r²SCAN gives ZnAl (I4_1md, #109) a width of the hyperbolic energy window of 0.00 eV, a C* (CIE L*C*h) of 6, a CIELAB L* of 91, a CIE a* of -3, a b* color value (+ yellow, − blue) of -4 and a plasma energy (minimum over polarisation directions) of 7.96 eV.

r²SCAN predicts that IrSn2 (Fm-3m, #225) has a width of the hyperbolic energy window of 0.00 eV, a C* (CIE L*C*h) of 6, a CIELAB L* of 73, a CIE a* of 2, a b* color value (+ yellow, − blue) of 6 and a plasma energy (minimum over polarisation directions) of 6.00 eV.

r²SCAN gives Cu9Zn2Si2 (I-43m, #217) a width of the hyperbolic energy window of 0.00 eV, a C* (CIE L*C*h) of 5, a CIELAB L* of 82, a CIE a* of 5, a b* color value (+ yellow, − blue) of 1 and a plasma energy (minimum over polarisation directions) of 4.34 eV.

r²SCAN predicts that Ti8C3N5 (R-3m, #166) has a width of the hyperbolic energy window of 0.00 eV, a C* (CIE L*C*h) of 7, a CIELAB L* of 59, a CIE a* of 5, a b* color value (+ yellow, − blue) of -5 and a plasma energy (minimum over polarisation directions) of 5.84 eV.